transition-state theory on RPBE//r2SCAN+rVV10 predicts that the reaction O-AlMe(OiPr)* + NH3 → O-AlMe(NH2)* + iPrOH (co-reactant's ligand exchange; following O-H* + AlMe2(OiPr) → O-AlMe(OiPr)* + CH4; the grafted Al is bonded to one O and one OH of the surface) on α-cristobalite SiO2(101) at a hydroxyl coverage of 4.9 nm⁻² (one OH per silanol Si) (simulation box cross-sectional area: 1.63 nm2) (remark: r2SCAN+rVV10 missed its lab check on barriers) has a decadic logarithm of the rate of passage over the barrier (s⁻¹ per empty site) starting from gas at 1 Torr and 100 °C of -0.7, a decadic logarithm of the rate of passage over the barrier (s⁻¹ per empty site) starting from gas at 1 Torr and 200 °C of -0.1, a decadic logarithm of the rate of passage over the barrier (s⁻¹ per empty site) starting from gas at 1 Torr and 300 °C of 0.3, a decadic logarithm of the rate of passage over the barrier (s⁻¹ per empty site) starting from gas at 1 Torr and 400 °C of 0.6, a log10 k for the surface reaction of the adsorbed reactant (k in s⁻¹, 100 °C) of 1.9 and a log10 k for the surface reaction of the adsorbed reactant (k in s⁻¹, 200 °C) of 4.0.

transition-state theory on RPBE//r2SCAN+rVV10 gives the etch step (*Ge)(*GeH)2Ge• + NF3(g) → (*Ge)(*GeH)2GeF + NF2(g) (the dangling bond taking F from NF3) on Ge(110), with one H on each top Ge atom (1.36 nm² cell) (remark: r2SCAN+rVV10 missed its lab check on barriers; semilocal DFT tends to lower or remove radicals' barriers) a log base 10 of the number of barrier crossings per second per open site from the gas at 25 °C and 1 Torr of -1.3, a log base 10 of the number of barrier crossings per second per open site from the gas at 250 °C and 1 Torr of 0.6 and a log base 10 of the number of barrier crossings per second per open site from the gas at 600 °C and 1 Torr of 1.8.

transition-state theory on r2SCAN+rVV10 predicts that the etch step H2O2(g) → H2O (near the surface, with no covalent bond to it) + O (on the site's neighbour Si and a further Si), with the surface's Si-Si parted (the first reaction of H2O2 near the C-Si back bond of (*Si)2(*SiH)CH; C in place of the reacting Si atom) on silicon (100) surface in the 2×1 reconstruction with one hydrogen atom at each end of every dimer (simulation box with 1.18 nm² in-plane area) (remark: this method missed its lab check on barriers; another bond may react more easily) has a log base 10 of the number of barrier crossings per second per open site from the gas at 25 °C and 1 Torr of -0.1, a log base 10 of the number of barrier crossings per second per open site from the gas at 250 °C and 1 Torr of 1.0, a log base 10 of the number of barrier crossings per second per open site from the gas at 600 °C and 1 Torr of 1.8, a log₁₀ of the surface reaction rate constant k (s⁻¹) from the adsorbed state at 25 °C of 3.8, a log₁₀ of the surface reaction rate constant k (s⁻¹) from the adsorbed state at 250 °C of 7.3 and a log₁₀ of the surface reaction rate constant k (s⁻¹) from the adsorbed state at 600 °C of 9.2.